Compound	Space group	Case	Functional	γ_surf [J/m2]
ditantalum carbide (Ta2C)	#166	(10-11) slab	r2SCAN	2.30
Ta6CN2	P-31m	(20-21) surface	r2SCAN	3.08
WSi2P4(001) slab	#11	-	r2SCAN	0.04
CaCu3Co4O12	Im-3	(211) surface	r2SCAN	1.47
Ti4N5(001) slab	#12	-	r2SCAN	1.33
Th6Pd16In7	Fm-3m	(100) surface	r2SCAN	1.32
Gd2Ba2O5(101) slab	#99	-	r2SCAN+rVV10	0.80
orthorhombic ZnSnN2	Pna21	(010) surface	r2SCAN	1.63
Be8Mg2C5(001) slab	#139	-	r2SCAN	0.86
PbHfO3	Pbam	(120) surface	r2SCAN	0.89
tellurium(VI) oxide (TeO3)	#167	(21-31) slab	r2SCAN	1.32
RbGa4O4H3F8(100) slab	#1	-	r2SCAN	0.45
TiNbN2	P4/mmm	(210) surface	r2SCAN	1.76
HgHf2Zr2N3	P63/mmc	(10-10) surface	r2SCAN	1.88
PdMg2O4(001) slab	#91	-	r2SCAN+rVV10	1.81
WB3	P-3m1	(11-20) surface	r2SCAN	3.51